DFT results

At the LDA level, aluminium orthovanadate (F-43m) (biaxially strained by -2% in the (001) plane) shows a minimum optical phonon frequency ω_min at the Γ point (imaginary modes negative) of -68.86 cm-1.
At the HSE06 level, CdHgTe2 (P3m1) shows an E_form of -0.44 eV atom⁻¹.
At the LC-ωPBE+SOC level, CaBiAsO₆ (P312) shows a computed bandgap energy of 8.69 eV.
At the M05 level, Al₃BSb₄ (Pmm2) shows a computed bandgap energy of 1.51 eV.
At the LDA (VWN) level, SrCaAg₂Cu₂Si₄ (C222) (remark: doubtful: it includes the strain energy of another functional's geometry) shows an energy of mixing ΔE_mix (reference states: SrAgCuSi₂ and CaAgCuSi₂, both in space group I-4m2) of 4.299 meV/atom.
At the PBEsol level, HgSnSTe (C2/m) (at the lattice parameters of PbSnSTe) shows a D(E) averaged from about 0.2 eV below to about 0.2 eV above EF of 0.406 states/eV per atom.
At the SevenNet-0 (machine-learned potential) level, La₂GeMoO₈ (I-4) (biaxially strained by +2.4% in the (001) plane) shows a strain energy of 8.842 meV/atom and a mean biaxial stress (tension positive) of 4.126 GPa.
According to r2SCAN, Sr2CuO3 (Immm) (+2% uniaxial strain along [001], other dimensions held) has a minimum optical phonon frequency ω_min at the Γ point (imaginary modes negative) of 115.2 cm-1.